formula	case	theory	remark	gas-phase electronic contribution to ΔG‡ at 25 °C [kJ mol⁻¹]	continuum solvation component of the Gibbs free energy barrier at 25 °C [kJ mol⁻¹]	zero-point component ΔE_ZPE of the Gibbs activation energy at 25 °C [kJ mol⁻¹]	thermal enthalpy part of the Gibbs energy barrier at 25 °C [kJ mol⁻¹]	entropic barrier −TΔS‡ at 25 °C [kJ mol⁻¹]
the aqueous cleavage of the Si-H bond of SiH(SiH3)2-H (a cluster model of silicon) by HF with acetic acid	3 further explicit waters, etchant at 1 mol/L, its parts already together, associative path	ωB97M-V/SMD//B3LYP-D4	this method missed its lab check	88.5	-64.4	5.5	0.5	53.9
the aqueous cleavage of the Si-O bond of Si(CH2NH2)(OH)2-OSiH3 (a cluster model of a low-k film or a silane's monolayer) by F⁻	3 further explicit waters, etchant at 1 mol/L, associative path	ωB97M-V/SMD//B3LYP-D4	this method missed its lab check	16.7	38.0	-9.9	1.6	-3.7